DFT results

With r2SCAN, we obtain for a (102) slab of SnSr<sub>2</sub> in No. 62 a surface energy of 0.64 J/m². Calculations on BiY<sub>3</sub>O<sub>6</sub> in No. 148 with r2SCAN yield an electronic permittivity of 4.35, a lowest optical vibration at Γ of 39 cm⁻¹ and a highest vibration at Γ, with the longitudinal shift of 595 cm⁻¹. Calculations on a (10-12) slab of In<sub>2</sub>Pt<sub>3</sub> in No. 194 with r2SCAN yield a surface energy of 1.30 J/m². With r2SCAN, we obtain for Ba4Nb2WO12 in R3m a density of 6.78 g/cm³, an energy above competing phases of -2 meV/atom and a cohesive energy of 6.42 eV/atom. Calculations on a (001) slab of Rh<sub>8</sub>ScThB<sub>8</sub> in No. 115 with r2SCAN yield an adsorption energy of whole CH4 in r2SCAN of -0.23 eV. Calculations on AlNiTa<sub>4</sub> in No. 125 with r2SCAN yield a formation energy of -0.22 eV per atom. With r2SCAN, we obtain for CuPdV<sub>3</sub> in No. 107 a bulk modulus of 159 GPa. Calculations on a (21-34) slab of AlLu<sub>3</sub>O<sub>6</sub> in No. 148 with r2SCAN yield a surface energy of 1.49 J/m². Calculations on a (121) slab of CuNb<sub>2</sub>Si<sub>2</sub> in No. 71 with the study of adsorption in HSE06+D4 (starting from r²SCAN's structures) yield an adsorption energy of O by HSE06+D4 of -1.02 eV. With PBEsol, we obtain for Pd<sub>2</sub>DyAs<sub>2</sub> in No. 139 (remark: 4f levels left out) a calculated band gap of 0.00 eV. Calculations on zirconium tin carbide MAX phase in No. 194 with r²SCAN+rVV10 yield a density of 7.25 g/cm³, a cohesive energy of 6.70 eV/atom and a states at Fermi level of 0.389 per eV per atom. Experiment gives it a density of 7.16 g/cm³. Calculations on alpha-lithium nitridoborate with r²SCAN+rVV10 (remark: with most of the surface rearranged) yield an elongation of the equilibrium shape of 1, a flatness of the equilibrium shape of 1.474, a share of the equilibrium shape on its main form of face of 64 %, a mean surface energy of the equilibrium shape of 0.95 J/m², a formation energy of a 5 nm particle of -0.903 eV per atom and a sphericity of the equilibrium shape of 0.88. With r²SCAN+rVV10, we obtain for CdHgTe<sub>2</sub> in No. 115 a density of 6.80 g/cm³, an energy above competing phases of 5 meV/atom and a cohesive energy of 2.10 eV/atom. Calculations on CuPd<sub>3</sub>La<sub>4</sub> in No. 25 with r2SCAN yield a formation energy of -0.67 eV per atom. Calculations on Hf44PtB90 in Cmmm with PBEsol yield a volume of 9.7 Å³ per atom. With r2SCAN, we obtain for a neutral Ga vacancy in LaRuGa2 in Pnma (Ga-rich) a formation energy of 1.88 eV. With r2SCAN, we obtain for the (111) surface of Pr3Si2 in P4/mbm a surface energy of 1.08 J/m². Calculations on Ga<sub>3</sub>ScN<sub>4</sub> in No. 8 with HSE06 yield a calculated least direct gap of 3.44 eV. With r²SCAN+rVV10, we obtain for RaTaSe3 in P63/mmc an elongation of the equilibrium shape of 1.75, a flatness of the equilibrium shape of 1, a share of the equilibrium shape on its main form of face of 61 %, a mean surface energy of the equilibrium shape of 0.49 J/m², a formation energy of a 5 nm particle of -1.420 eV per atom and a sphericity of the equilibrium shape of 0.89. With r2SCAN, we obtain for the (111) surface of Y3InO in Pm-3m a surface energy of 1.05 J/m². With r2SCAN, we obtain for a neutral N vacancy in Na3BN2 in P21/c (N-rich) a formation energy of 3.46 eV. Calculations on a (10-10) slab of Cu<sub>7</sub>Si<sub>2</sub> in No. 164 with r2SCAN (remark: on the Cu2Si side of (10−10), nearest to Si) yield a barrier to splitting adsorbed H2O in r2SCAN of 0.82 eV, a barrier to splitting gaseous H2O in r2SCAN of 0.45 eV and a transition-state energy for splitting H2O in r2SCAN of 0.452 eV. Calculations on K2NiF4-type barium orthostannate with r2SCAN yield a depth of the self-trapped hole's level of 1.42 eV, a hole self-trapping energy of 0.44 eV and a depth of the level of a hole self-trapped on O of 1.42 eV. With r2SCAN, we obtain for a (011) slab of silver ditungstate in No. 2 a surface energy of 0.45 J/m². Calculations on Zr5Sb3P in P63/mcm with r2SCAN yield a formation energy of -1.01 eV per atom. Calculations on a (001) slab of Al<sub>2</sub>Ga<sub>2</sub>Sr in No. 139 with r2SCAN yield a work function of 2.90 eV. Calculations on CaPdPb in Pnma with r2SCAN yield a calculated band gap of 0.00 eV. Calculations on AgNa<sub>2</sub>Sb in No. 63 with r²SCAN+rVV10 yield an energy of the cheapest swap of two unlike atoms of 1.01 eV. With HSE06, we obtain for AlNaTe<sub>2</sub> in No. 140 a formation energy of -0.81 eV per atom. With r2SCAN, we obtain for Fe<sub>4</sub>Ba<sub>4</sub>O<sub>11</sub> in No. 65 a volume of 13.2 Å³ per atom. With HSE06, we obtain for strontium orthoplumbate in No. 55 a net magnetic moment of 0.00 μB per atom. With r2SCAN, we obtain for ZnNi<sub>4</sub>La<sub>2</sub>Si<sub>3</sub> in No. 115 a volume of 16.3 Å³ per atom.